First-principles data

PBEsol0 predicts that In2Ga3P2As3 (space group Cm, no. 8) has a theoretical widest gap near the Fermi level of 2.159 eV and a theoretical gap between filled and empty levels of 2.159 eV.